Simulation summary

r2SCAN with HSE06 band edges run on orthorhombic MoO3 (Pna2_1), H interstitial (H_i) finished: ε(+/0) − Ev = 3.06 eV, Ec − ε(+/0) = 0.02 eV
DFT-HSE06 run on orthorhombic LaRhO3, antisite La on the Rh sublattice (La_Rh) finished: ε(+/0) − Ev = 0.41 eV, Ec − ε(+/0) = 1.72 eV
DD-RSH-CAM run on triclinic ordered GeSe0.25S0.75 (P-1), Se vacancy (V_Se) finished: ε(2+/0) − Ev = 0.57 eV, Ec − ε(2+/0) = 1.05 eV, ε(0/-) − Ev = 1.06 eV, Ec − ε(0/-) = 0.57 eV, ε(-/2-) − Ev = 1.11 eV, Ec − ε(-/2-) = 0.52 eV
r2SCAN+rVV10 with HSE06 band edges run on HgCd3Te4 (I-42m), interstitial Cd (remark: further charges may be stable) finished: ε(2+/+) − Ev = 1.12 eV, Ec − ε(2+/+) = 0.03 eV, ε(+/0) − Ev = 1.14 eV, Ec − ε(+/0) = 0.01 eV
r2SCAN with HSE06 band edges run on CuPt-type In0.5Ga0.5P, Ga interstitial (Ga_i) (remark: further charges may be stable) finished: ε(3+/2+) − Ev = 0.40 eV, Ec − ε(3+/2+) = 1.09 eV, ε(2+/+) − Ev = 0.58 eV, Ec − ε(2+/+) = 0.91 eV, ε(+/0) − Ev = 1.47 eV, Ec − ε(+/0) = 0.01 eV
r2SCAN with HSE06 band edges run on triclinic ordered Hf0.75Zr0.25O2 (P-1), O vacancy (V_O), atomic position 2i: 0.43, 0.35, 0.83 (remark: further charges may be stable) finished: ε(2+/+) − Ev = 3.47 eV, Ec − ε(2+/+) = 2.04 eV, ε(+/0) − Ev = 4.05 eV, Ec − ε(+/0) = 1.46 eV
DFT-HSE06 run on α-Al2O3 (R-3c), Sn on Al's site finished: ε(+/-) − Ev = 5.82 eV, Ec − ε(+/-) = 2.28 eV
DFT-HSE06 run on wurtzite GaN, O–Ge complex (O_N–Ge_Ga) finished: ε(2+/0) − Ev = 2.61 eV, Ec − ε(2+/0) = 0.58 eV